First-principles data

Q: What does WC give for the HfNiSi2(100) surface [Pmn21] (5.7 Å film)?
A: The workfunction is 4.14 eV.

Q: What does DFT-PBEsol give for the (010) surface of SnGe [Imm2] (14.4 Å film, hydrogen-capped) (remark: doubtful)?
A: The workfunction is 4.43 eV.

Task: estimate the DFT-PBEsol result for the (100) surface of LaCo2B2 [I4/mmm] (3.6 Å film).
Answer: workfunction 3.55 eV

Q: What does RPBE give for the TaW(010) surface [Cmmm] (11.6 Å film)?
A: The workfunction is 4.67 eV.